| Compound | Space group | Case | Theory | Remark | Substitution energy E_sub [eV] |
|---|---|---|---|---|---|
| chalcopyrite silver thiogallate | No. 122 | Ga-site Nb, 1 out of 8 | r2SCAN+D3(BJ)-ATM | doubtful: it includes the strain energy of another functional's geometry | 0.69 |
| ScFe6Sn6 | No. 191 | Sn-site Bi (site 3 of 3), 1 out of 18 | SCAN+rVV10 | doubtful: it includes the strain energy of another functional's geometry | 0.74 |
| NbMo3S3Se5 | No. 8 | Se-site Br (site 3 of 5), 1 out of 10 | HSE06+D3(BJ) | - | 0.47 |
| ZrNi4P2 | No. 136 | Zr-site W, 1 out of 4 | GGA-PBEsol | - | 3.29 |
| LaFeSi2 | No. 63 | Si-site As (5-fold site), 1 out of 16 | PET-OMAD-S (machine-learned potential) | - | -0.07 |
| delta-Pd2Al3 | - | Pd-site Ti, 1 out of 18 | MS-PBEl | doubtful: it includes the strain energy of another functional's geometry | 3.17 |
| Nb3S5 | No. 1 | Nb-site Zr (site 3 of 6), 1 out of 12 | GGA-PBEsol | - | -0.63 |
| CaV4O10 | No. 6 | vanadium-site W (site 1 of 4), 1 out of 8 | r²SCAN | doubtful | 0.70 |
| In6Al2P5Sb3 | Pm | Ga substituting for In (site 5 of 6), 1 in 12 | optPBE-vdW | - | 0.00 |
| V6RhPt | No. 200 | Rh-site Pd, 1 out of 4 | r2SCAN+SOC | - | 0.89 |
| B2 CoAl | Pm-3m | Zn substituting for Al, 1 in 16 | LDA | doubtful: it includes the strain energy of another functional's geometry | 1.07 |
| La2Au3Ag | No. 69 | Au-site In (site 1 of 2), 1 out of 18 | HSE06 | doubtful | -0.05 |
| chromium (Cr) | No. 223 | Li at a substitutional site (14-fold site), 1 out of 32 | r2SCAN+rVV10 | - | 2.40 |
| Cr3Si-type Nb3Rh | - | Rh-site Pb, 1 out of 8 | vdW-DF-cx | doubtful: it includes the strain energy of another functional's geometry | 1.83 |
| ordered PbS0.375Se0.5Te0.125 | No. 123 | Se-site Br (site 2 of 2), 1 out of 8 | LAK | doubtful: it includes the strain energy of another functional's geometry | 0.14 |
| C15 NbCr2 | No. 227 | Nb-site Au, 1 out of 8 | optB88-vdW | - | 0.50 |
| CoCrFeO4 | No. 74 | Fe-site Pb, 1 out of 4 | r²SCAN | not the ground state | 1.79 |
| HfZr6C2N5 | No. 44 | C-site O (next to 2 Hf and 4 Zr), 1 out of 4 | BEEF-vdW | doubtful: it includes the strain energy of another functional's geometry | -2.95 |
| α-germanium nitride | - | Ge-site Be (site 2 of 2), 1 out of 12 | WC | doubtful: it includes the strain energy of another functional's geometry | 1.52 |
| K2BaThS4 | P2/m | Br substituting for S (next to 2 Ba, 3 K and 1 Th), 1 in 16 | r²SCAN | - | 0.76 |
| Mg4PdAg2 | No. 166 | Ag-site Hg, 1 out of 8 | r²SCAN | - | -0.29 |
| copper(I) oxide (Cu2O) | No. 224 | Cu-site In, 1 out of 32 | AM05 | doubtful: it includes the strain energy of another functional's geometry | 0.03 |
| Mg6ZrO8 | No. 225 | O-site P (5-fold site), 1 out of 32 | r2SCAN+D3(BJ) | - | 7.43 |
| Zr3GeO8 | No. 121 | Ge-site Ru, 1 out of 4 | r2SCAN+D3(BJ) | - | 4.08 |
| La5CSe4 | No. 79 | Se-site P, 1 out of 12 | r²SCAN | - | 0.68 |
| Al6PAsSb4 | No. 1 | Al-site Pb (site 6 of 6), 1 out of 24 | PET-OMat-S (machine-learned potential) | - | 1.39 |
| tungsten(VI) oxide (WO3) | No. 57 | O-site N (site 1 of 3), 1 out of 24 | GGA-PBEsol | - | 4.80 |
| InSn3 | No. 139 | In-site Cd, 1 out of 9 | MS-PBEl | doubtful: it includes the strain energy of another functional's geometry | 0.19 |
| Cu5Se2O | No. 11 | Se-site S, 1 out of 8 | r²SCAN | - | -0.24 |
| Ag2CdSiS2Se2 | C2 | Te substituting for Se, 1 in 8 | HSE06 | doubtful: it includes the strain energy of another functional's geometry | 0.54 |
| L12 Pt3Sn | Pm-3m | Ca substituting for Sn, 1 in 8 | HSE06 | - | -0.44 |
| stannite Cu2HgGeS4 | - | S-site Se, 1 out of 16 | HSE06 | - | 0.15 |